Calculated properties

Compound, Space group, Case, Method, Remark, Result
BiSbTe3, P2/m, "Ir on Sb's site, an ordered alloy", r²SCAN+rVV10, -, Bader charge of the Ir atom (defect charge 0) -0.21 e
β-Ga2O3, C2/m, "Au_Ga defect, charge +1, spin 1/2, on the Ga site with 6 O at a mean 2.00 Å, about C1 symmetry, nucleus: Au with 6 O at 1.99 to 2.25 Å, part of the defect and with the most spin", DFT-HSE06, -, net spin on the atom (in its Voronoi cell) 0.392 electrons; net s spin on the atom (in its PAW sphere) -0.003 electrons; net p spin on the atom (in its PAW sphere) -0.011 electrons; net d spin on the atom (in its PAW sphere) 0.395 electrons
HfSiO4, I4_1/amd, "V_Si–Ti_Hf, charge -3, spin 1/2, about Cs symmetry, nucleus: Hf with 8 O at 1.97 to 2.40 Å, 2.12 Å from the atom with the most spin", DD-PBE0 on HSE06 geometries, -, net spin on the atom (in its Voronoi cell) -0.006 electrons
amorphous In-Ga-Zn oxide (In:Ga:Zn = 2:3:1), -, "O atom (bonded to 1 In and 2 Ga; 3.08 Å from the defect) at an O vacancy holding two H (charge 0; as two H on metals; the missing O was bonded to 1 In and 2 Ga; nearest metals In at 1.9 Å, Ga at 2.0 Å, Ga at 2.5 Å, Ga at 3.2 Å and Ga at 3.6 Å)", DFT-r2SCAN, such values missed their lab check; a learned potential made the glass; includes a lasting rearrangement of the glass, quadrupole coupling C_Q of ¹⁷O 4.38 MHz; field-gradient asymmetry η 0.65
"AlN(10-10), with one F on each top Al and one H on each top N", -, "surface Al atom (bonded to F and 3 N, and to N of the adsorbate; 1.2 Å below the adsorbate-free surface's top heavy atom) beside intact adsorbed Hf(NMe2)4, surface coverage 1.08 nm⁻²", HSE06 ΔSCF on r²SCAN+rVV10 geometries, "its lab check passed, but had no case like this; its calibration, in a metal, may not carry over", "core-level Al 2p3/2 binding energy (from the vacuum level of the adsorbate-free surface, calibrated to one measured line) 80.84 eV"
amorphous GaZnO_x (Ga/Zn = 2/1), -, "O atom (bonded to 2 Ga and 1 Zn; 3.90 Å from the defect) at an O vacancy (charge +2; the missing O was bonded to 3 Ga; nearest metals Ga at 2.0 Å, Ga at 2.5 Å, Ga at 3.1 Å, Ga at 3.5 Å and Ga at 3.5 Å)", DFT-r2SCAN, such values missed their lab check; a learned potential made the glass, quadrupole coupling C_Q of ¹⁷O 5.25 MHz; field-gradient asymmetry η 0.38
reactant complex of the gas-phase abstraction Rh(EtCp)(chd) + OH → Rh(cyclo[C(CH2CH2)CHCHCHCH])(chd) + H2O, -, "doublet; chd: 1,3-cyclohexadiene", PW6B95-D3(BJ)//ωB97X-D3(BJ), not checked against measurements, enthalpy at 298 K relative to the separated reactants -75.6 kJ/mol
rocksalt (RS) ZnO supercell with 8.33 substitutional Na atoms per 100 cation sites and 4.17 compensating vacancies per 100 O sites, -, "zero pressure, one Zn44Na4O46 SQS", DFT-r2SCAN, the same calculation in r2SCAN+rVV10 missed its lab check, energy relative to the wurtzite phase 117.4 meV per formula unit
chemisorbed N atom on cyclopentadienyl-modified Ir(111) (1.9 ligands/nm²), -, periodic surface cell of 1.61 square nanometres, rev-vdW-DF2, this method missed its lab check on clean surfaces; the layer has a lower arrangement that the search missed, formation energy (against NH3(g) and H2(g)) 0.56 eV
(101) surface of α-cristobalite SiO2 with 4.9 Q³ silanols/nm², -, "band of the antisymmetric Si-O stretch of O bonded to two Si (one mode per cell) at the reacting site before the step O-SiMe3* + InMe3 → O-InMe2* + SiMe4 (earlier: SiMe3(NMe2) binds at O-H and loses NMe2 as HNMe2), slab model with a cell area of 1.6 nm²", rev-vdW-DF2, not checked against measurements, "infrared intensity (per cell, field normal to the surface) 310 km/mol"
"capacitor at V = 0 (film: wurtzite Zn0.67Mg0.33O (0001), both electrodes: HfN (111) with Hf termination)", -, "single-domain film 8 cation planes thick, less abundant cation ordered in zigzag chains, HfN in the rock-salt structure strained to match the film", PBEsol with a finer k-mesh on r²SCAN+rVV10 geometries, "the same calculation in HSE06 missed its lab check; an interface reacted; carriers spilled into the film in r2SCAN+rVV10, so barriers and fields reflect a pinned band edge, not the interface", electron barrier (interface that the polarization points away from) -0.24 eV; electron barrier (interface that the polarization points toward) -0.97 eV; hole barrier (interface that the polarization points away from) 1.87 eV; hole barrier (interface that the polarization points toward) 2.60 eV
zinc-blende Si0.5Ge0.5, -, "Pd_Si defect, an ordered alloy, charge -1, spin 1/2, about C1 symmetry, nucleus: Ge with 4 Si at 2.40 Å, 5.96 Å from the atom with the most spin", r²SCAN on HSE06 geometries, not the lowest state that a search found; the ground state is unsure; sensitive to the k-mesh, net spin on the atom (in its Voronoi cell) 0.028 electrons
"amorphous mixed oxide of indium, gallium and zinc in the atomic proportions 2:1:2", -, "O atom (bonded to 2 In and 1 Zn; 3.86 Å from the defect) at an O vacancy (charge +2; the missing O was bonded to 1 In, 1 Ga and 1 Zn; nearest metals Ga at 1.9 Å, Zn at 2.0 Å, In at 2.6 Å, Ga at 3.3 Å and Ga at 3.3 Å)", LAK on r²SCAN geometries, such values missed their lab check; a learned potential made the glass; includes a lasting rearrangement of the glass, quadrupole coupling C_Q of ¹⁷O -3.89 MHz
IrAl3, P6_3/mmc, "free-standing [0001] NW (diameter 0.63 nm), 16 atoms per unit cell, composition Al12Ir4", DFT-r2SCAN, partly reconstructed from the ideal cut; another spin state competes, calculated band gap 0.06 eV
wurtzite GaN, P6_3mc, "Ge_Ga–F_N, net spin moment: 1 μB for charge +2, 0 μB for charge +1", HISS, one charge is never the lowest (negative U); the pair isn't bound at some charges, mass-weighted displacement ΔQ between the charge states (+2/+1) 2.69 amu^½ Å; largest displacement of an atom between the charge states (+2/+1) 0.33 Å
single interstitial Rh atom in a-HfAl2O5, -, "charge state 0, averaged over the lowest-energy site in each cell", HSE06 on r²SCAN geometries, not checked against measurements; a learned potential made the glass; the glass settled further in some cells, solution energy (against a free Rh atom) -2.00 eV
*SiCl2F2 → *SiClF2 + *Cl on Mo5Si3(110) (Si-terminated), -, -, RPBE//rev-vdW-DF2, not checked against measurements, reaction energy (each species adsorbed separately) -0.82 eV
WCl4F + HF → WCl3F2 + HCl (gas-phase protonolysis), -, -, ωB97X-D3(BJ), -, "activation entropy at 298 K and 1 bar (from separated reactants, doublet path) -142.7 J/(mol K); zero-point contribution to the activation enthalpy (from separated reactants, doublet path) -3.1 kJ/mol"
ZnTe (F-43m) with N on 3.12% of the Te sites (5.6×10²⁰ cm⁻³), -, "periodic array of neutral dopants, at the undoped r2SCAN+rVV10 lattice, no spin-orbit coupling", TASK on r²SCAN geometries, not checked against measurements, number of free holes per dopant 1
MgO, Fm-3m, "S on O's site, charge +1, spin 1/2, about D2h symmetry, nucleus: S with 6 Mg at 2.31 to 2.33 Å, part of the defect and with the most spin", DD-PBE0 on HSE06 geometries, -, quadrupole coupling eQVzz/h of ³³S -40.9 MHz; net spin on the atom (in its Voronoi cell) 0.528 electrons
wurtzite GaN co-doped with Mg (8.33% of cation sites) and Si (8.33% of cation sites), -, "(0001) film, +2% biaxial strain, one Ga40Mg4Si4N48 SQS, single-domain", r²SCAN+rVV10, this method missed its lab check, "piezoelectric constant d33,f of a clamped film (along its normal) 3.18 pm/V"
corundum (Al2O3), -, "Os_Al defect, charge +2, spin 3/2, about C3 symmetry, nucleus: O with 3 Al at 1.92 to 2.11 Å and 1 Os at 1.96 Å, 1.96 Å from the atom with the most spin, mean of 3 alike", DFT-HSE06, -, isotropic ¹⁷O hyperfine coupling a -2.10 MHz; axial ¹⁷O hyperfine coupling b (A∥ = a + 2b) 2.87 MHz; net spin on the atom (in its Voronoi cell) 0.091 electrons; net s spin on the atom (in its PAW sphere) 0.001 electrons; net p spin on the atom (in its PAW sphere) 0.053 electrons
atomic O on the Si/Ti-terminated C54-TiSi2(131) surface, -, "axes a < b < c, the most weakly bound atom of an adsorbed layer of 9.5 O atoms/nm² (7 per cell), with the others left on the surface, most stable site", rev-vdW-DF2, -, "largest displacement of a host atom (in the cell, from all its O atoms together) 0.91 Å; strain energy of the host lattice (in the cell, from all its O atoms together) 1.84 eV"
amorphous InGaZnO4 generated with a cooling rate of 3 K/ps, -, "Ga atom (bonded to 4 O; 3.89 Å from the defect) at an O vacancy holding one H (charge -1; as H on metal; the missing O was bonded to 2 In and 1 Zn; nearest metals In at 1.8 Å, In at 1.9 Å, Zn at 2.2 Å, Ga at 3.3 Å and Zn at 3.5 Å)", DFT-r2SCAN, "not checked against measurements; a learned potential made the glass; it may ionize in a larger cell; metals trap two of the electrons, and in HSE06 such forms are almost never as stable as charge +1; without the cell's charged background, about 0.2 eV higher per unit of positive charge; with the core hole its sign may differ", initial-state Ga 1s binding-energy shift (relative to its element's mean in the defect-free film) -0.52 eV; initial-state Ga 1s binding-energy shift (relative to the same atom without the defect) 0.04 eV
short-circuited WN(0001)/Ga0.67Sc0.33N(0001)/WN(0001) capacitor with a wurtzite film and W-terminated electrodes, -, "8 cation planes thick, ordered alloy with zigzag chains of the rarer cation, NiAs-type WN strained to fit the film, single domain", r²SCAN+rVV10, the same calculation in HSE06 missed its lab check; an interface reacted, electron barrier (interface that the polarization points away from) 1.07 eV; electron barrier (interface that the polarization points toward) 1.10 eV; hole barrier (interface that the polarization points away from) 2.38 eV; hole barrier (interface that the polarization points toward) 2.35 eV
hexagonal La2O3, P-3m1, "Sn on La's site, net spin 0 μB at charge +1 and 1 μB at charge 0, in a metastable form at charge +1", DD-r²SCAN, one charge is never the lowest (negative U); the host also self-traps holes; such values missed their lab check, emission width at 0 K (hole capture at charge 0) 0.49 eV
gaseous SnMe3(SiMe3), -, name: trimethyl(trimethylsilyl)tin, binary-encounter-Bethe (BEB) theory on G0W0 levels//ωB97X-D3(BJ), not checked against measurements, total electron-impact ionization cross section at 10 eV 0.345 Å²; total electron-impact ionization cross section at 12 eV 1.66 Å²; total electron-impact ionization cross section at 15 eV 4.71 Å²; total electron-impact ionization cross section at 20 eV 11.6 Å²; total electron-impact ionization cross section at 30 eV 20.8 Å²; total electron-impact ionization cross section at 50 eV 27.2 Å²
outward diffusion of N at the Al-terminated θ-CuAl2(001) surface, -, "the most weakly bound atom of an adsorbed layer of 5.5 N atoms/nm² (4 per cell), with the others left on the surface, from its most stable site 2.15 to 5 Å deep to that up to 2.15 Å deep", r²SCAN+rVV10 on rescaled rev-vdW-DF2 geometries, not checked against measurements, overall barrier (without zero-point energy) 1.15 eV
short-circuited Ru(0001)/Pca2_1-Hf0.5Zr0.5O2(111)/Ru(0001) heterostructure, -, "6 cation planes thick, ordered alloy, hcp Ru strained to fit the film, abrupt single-domain model, polarization counted from cubic fluorite, with Zn in place of all the outermost cations and 1 O removed for each outermost cation at its top interface, polarized toward the top interface", PBEsol with a finer k-mesh on r²SCAN+rVV10 geometries, the same calculation in HSE06 missed its lab check, electron barrier (interface that the polarization points away from) 1.59 eV; electron barrier (interface that the polarization points toward) 2.30 eV; hole barrier (interface that the polarization points away from) 2.42 eV; hole barrier (interface that the polarization points toward) 1.71 eV
"hydroxylated anatase TiO2(001), with 4.7 terminal OH per nm²", -, "N atom (in C12H30N3Ti; bonded to 2 C and Ti; one of 3 alike) of the adsorbed product of the step O-H* + Ti(NEt2)4 → O-Ti(NEt2)3* + HNEt2, coverage 0.78 per nm²", PBEsol ΔSCF on r²SCAN+rVV10 geometries, not checked against measurements; the real surface's full reconstruction is left out; the product may have lower forms, core-level N 1s binding-energy shift (relative to N bonded to 2 C and Ti in gaseous Ti(NEt2)4) 0.19 eV
"amorphous mixed oxide of indium, gallium and zinc in the atomic proportions 1:4:1", -, "O atom (bonded to 2 Ga and 2 Zn; to 2 Ga and 1 Zn without the defect; 3.29 Å from the defect) at an O vacancy (charge +2; the missing O was bonded to 1 Ga and 2 Zn; nearest metals Ga at 2.2 Å, Zn at 2.4 Å, Zn at 2.6 Å, Ga at 3.2 Å and Ga at 3.5 Å)", DFT-r2SCAN, "not checked against measurements; a learned potential made the glass; includes a lasting rearrangement of the glass; without the cell's charged background, about 0.2 eV higher per unit of positive charge; with the core hole its sign may differ", initial-state O 1s binding-energy shift (relative to its element's mean in the defect-free film) 0.89 eV; initial-state O 1s binding-energy shift (relative to the same atom without the defect) 0.64 eV
orthorhombic Hf0.5Zr0.5O2(100) on amorphous SiO2, -, "O vacancy with added 2 H (charge +4; 0.7 Å into the amorphous SiO2 from the interface; nearest its centre are O at 1.1 Å, Si at 1.5 Å and O at 1.6 Å) in a stack", PBEsol on HSE06 geometries, atoms' shifts narrowly missed their lab check; one small model of the interface; the alloy is an ordered stand-in; the passivant doesn't stay bonded at the defect, initial-state Si 2p binding-energy shift caused by the defect (one atom 5.5 Å from the defect's centre) 0.74 eV